First-principles data

| compound | system | method | theoretical minimum direct band gap [eV] |
|---|---|---|---|
| half-Heusler YNiBi | +1% biaxial strain in the (001) plane | GW (G₀W₀@PBE) | 0.634 |